Simulation summary

## Hf2TiRh3 (P-3m1, no. 164)
r2SCAN meta-GGA results
formation energy: -0.8 eV/atom

## Sr2Au3Al4Sb (P-4m2)
r2SCAN meta-GGA results
mean Bader charge (Sr): 1.39 e
mean Bader charge (Au): -2.44 e
mean Bader charge (Al): 1.44 e
mean Bader charge (Sb): -1.20 e

## K2CeCuF8 (P-1, no. 2)
r2SCAN meta-GGA results
electron density of states mass: 16 m_e
effective density of conduction states at 300 K: 1.7e+21 per cm³
distance to the next conduction band of its spin: 0.03 eV
distance to the conduction bottom of the other spin: 0.03 eV
hole mass: 8.2 m_e
hole density of states mass: 9.6 m_e

## β-divanadium hydride (C2/m, no. 12)
r2SCAN meta-GGA results
wavelength (dip in reflectance): 420 nm
reflectance (dip in reflectance): 54 %

## Ba2AgTe4 (P-4m2, no. 115)
r2SCAN+rVV10 results
mean Bader charge (Ag): 0.00 e
mean Bader charge (Ba): 1.37 e
mean Bader charge (Te): -0.68 e

## Sr12Mn6O23 (P-1, no. 2)
HSE06 hybrid DFT results
calculated band gap: 1.9 eV

## SrPt2Au3 (P6/mmm, no. 191)
r2SCAN meta-GGA results
plasma frequency: 5.14 eV
rms Fermi velocity: 7.79 ×10⁵ m/s
resistivity times mean free path: 16.3 ×10⁻¹⁶ Ω m²
lowest plasma frequency: 4.81 eV
highest plasma frequency: 5.75 eV
resistivity times mean free path along best axis: 13.5 ×10⁻¹⁶ Ω m²

## CsC10 (Im-3, no. 204)
r2SCAN + SOC results
r2SCAN gap with the coupling: 0.78 eV

## NaGa(SeO4)2 (C2/m, no. 12)
r2SCAN meta-GGA results
electron effective mass: 0.53 m_e

## BaMg5Ge2 (Immm, no. 71)
r2SCAN meta-GGA results
quadrupole coupling size (Ge): 10.4 MHz
highest NQR line (Ge): 1.62 MHz

## Ti2PdAl (Cmmm)
r2SCAN meta-GGA results
reflectance (450 nm): 50 %
reflectance (550 nm): 53 %
reflectance (633 nm): 55 %
reflectance (650 nm): 56 %

## Lu6RuO12 (R-3)
r2SCAN meta-GGA results
magnetic moment: 0.1 μB/atom